{"compound": "ordered Ba₁.₅Sr₀.₅YSbO₆", "space_group": "R3, No. 146", "method": "r2SCAN", "pressure coefficient of the band gap dE_g/dP [meV/GPa]": 75.2, "calculated V(dE_g/dV) [eV]": -10.7, "bulk modulus [GPa]": 143}
{"compound": "Y₂Si₉B₃₆C", "space_group": "Cm, No. 8", "method": "HSE06", "calculated band gap [eV]": 1.86}
{"compound": "KCa₂AcTe₄", "space_group": "P2/m, No. 10", "method": "HSE06", "calculated smallest valence-to-conduction band separation at the same k-point [eV]": 1.69, "calculated SOC-corrected band gap [eV]": 1.44, "calculated lowest direct energy gap with spin–orbit effects [eV]": 1.44}
{"compound": "HfMn₂Ni₉", "space_group": "P4/mmm, No. 123", "method": "r2SCAN", "bulk modulus [GPa]": 186}
{"compound": "LiYbP4O12", "space_group": "C2/c", "method": "r2SCAN", "net spin moment [μ_B/atom]": 0.06}
{"compound": "Sc₆Ge₂SiTe₃", "space_group": "C2/m, No. 12", "method": "r2SCAN", "average interband contribution to Im(ε) in the 800–2500 nm range": 14}
{"compound": "Rb₂KLuI₆", "space_group": "Fm3̄m, No. 225", "method": "r2SCAN+rVV10", "mean Bader atomic volume of rubidium [Å3]": 37.5, "mean Bader atomic volume of potassium [Å3]": 19.7, "mean Bader atomic volume of lutetium [Å3]": 14.8, "mean Bader atomic volume of iodine [Å3]": 59.0}
{"compound": "Mn3Fe2Sn(PO4)6", "space_group": "P1", "method": "r2SCAN+U", "bulk modulus divided by modulus of rigidity": 2.52, "longitudinal speed of sound [km s⁻¹]": 7.56, "shear sound velocity [km s⁻¹]": 3.85, "average sound velocity [km s⁻¹]": 4.31, "Debye temperature [K]": 559, "minimum lattice thermal conductivity κ_min [W/(m·K)]": 1.6}
{"compound": "Li₆Te₂S", "space_group": "I4/mmm, No. 139", "method": "r2SCAN shifted to the HSE06 gap", "refractive index at 589 nm (E ⊥ c)": 2.20, "refractive index n in the crystallographic c direction at λ = 589 nm": 2.23}
{"compound": "Nb₆NiSn₂", "space_group": "P6̄2m, No. 189", "method": "r2SCAN", "wavelength of the dip in reflectivity [nm]": 430, "dip reflectance [%]": 49}
{"compound": "La3P", "space_group": "Pnma", "method": "r2SCAN+rVV10", "abs. cross section per particle volume (small sphere in water, 400–700 nm) [μm²/μm³]": 23, "abs. cross section per particle volume (small sphere in water, 700–1350 nm) [μm²/μm³]": 4.5}
{"compound": "TmCoGa₅", "space_group": "P4/mmm, No. 123", "method": "r2SCAN", "mean Bader atomic volume of thulium [Å3]": 14.7, "mean Bader atomic volume of cobalt [Å3]": 13.8, "mean Bader atomic volume of gallium [Å3]": 17.5}
{"compound": "Y3IrAl3GeSi", "space_group": "P-6", "method": "r2SCAN", "Ge 4s orbital occupancy per atom": 1.3, "centroid of the occupied Ge 4s PDOS (EF = 0) [eV]": -9.22, "Ge 4p orbital occupancy per atom": 3.1, "centroid of the occupied Ge 4p PDOS (EF = 0) [eV]": -3.02, "Si 3p orbital occupancy per atom": 3.1, "centroid of the occupied Si 3p PDOS (EF = 0) [eV]": -3.07}
{"compound": "NaMgScBr₆", "space_group": "P3̄1c, No. 163", "method": "r2SCAN+rVV10", "energy above hull (E_hull) [meV/atom]": 9, "cohesive energy of the solid [eV atom⁻¹]": 3.61, "ρ_calc [g cm⁻³]": 3.74}
{"compound": "V₂CrRu", "space_group": "P4/mmm, No. 123", "method": "r2SCAN", "atomic volume [A^3/atom]": 13.1}
{"compound": "PdAuF6", "space_group": "P-1", "method": "r2SCAN", "in-plane electron mass [m_0]": 2.5, "n-type DOS effective mass [m_0]": 6.3, "electron effective density of states (Nc) at room temperature [cm⁻³]": 4e+20, "E(next same-spin CB) − E(lowest CB) [eV]": 0.85, "hole eff. mass [m_0]": 1.8, "intralayer hole effective mass [m_0]": 1.2}
{"compound": "Sc₂AgIn₅", "space_group": "Pbam, No. 55", "method": "r2SCAN", "L*": 85, "redness (a*)": -1, "b*": 8, "colour coordinate C* (CIELAB)": 8}
{"compound": "LaZn₃Ga₄", "space_group": "P4/mmm, No. 123", "method": "r2SCAN", "ρλ figure of merit along the worst transport axis [×10⁻¹⁶ Ω m²]": 37.0}
{"compound": "YbNiGa₂", "space_group": "Cmcm, No. 63", "method": "r2SCAN", "shear modulus [GPa]": 39.3, "Young modulus [GPa]": 101, "ν": 0.29, "ρ_calc [g cm⁻³]": 8.99, "bulk modulus [GPa]": 76.5, "universal anisotropic index": 0.98}
{"compound": "UH₂I₂", "space_group": "P3̄m1, No. 164", "method": "r2SCAN+rVV10 shifted to the HSE06 gap", "static index of refraction (electronic only)": 2.45, "optical permittivity ε_opt": 6.02, "index of refraction at 589 nm": 2.58, "birefringence Δn at long wavelengths": 0.019, "589 nm birefringence": 0.022, "absorption threshold for vertical transitions at α = 1 μm⁻¹ [eV]": 2.66}
{"compound": "Pd₂Bi", "space_group": "Cmc2₁, No. 36", "method": "r2SCAN", "ρλ figure of merit along the worst transport axis [×10⁻¹⁶ Ω m²]": 29.9}
{"compound": "IrAg2Zn8", "space_group": "Immm", "method": "r2SCAN", "remark": "metallic, and in good metals electrons carry most of the heat", "bulk modulus divided by modulus of rigidity": 3.45, "longitudinal speed of sound [km s⁻¹]": 4.03, "shear sound velocity [km s⁻¹]": 1.84, "average sound velocity [km s⁻¹]": 2.08, "Debye temperature [K]": 251, "minimum lattice thermal conductivity κ_min [W/(m·K)]": 0.71}
{"compound": "Ba₂InGa₂Sb₄", "space_group": "C2/m, No. 12", "method": "r2SCAN+rVV10", "Drude plasma energy ħΩ_p [eV]": 2.86, "rms band velocity at the Fermi level [×10⁵ m/s]": 7.20, "electrical resistivity times electron MFP [×10⁻¹⁶ Ω m²]": 44.8, "minimum plasma frequency [eV]": 2.00, "largest principal value of ωp [eV]": 3.53, "product of bulk resistivity and mean free path (ρ0λ) along the optimal axis [×10⁻¹⁶ Ω m²]": 30.0}
{"compound": "EuPdPt", "space_group": "Imma", "method": "r2SCAN", "Eu 5d orbital occupancy per atom": 1.6, "centroid of the occupied Eu 5d PDOS (EF = 0) [eV]": -3.10, "Eu 4f orbital occupancy per atom": 6.8, "centroid of the occupied Eu 4f PDOS (EF = 0) [eV]": -0.31, "Pd 4d orbital occupancy per atom": 9.3, "centroid of the occupied Pd 4d PDOS (EF = 0) [eV]": -3.00}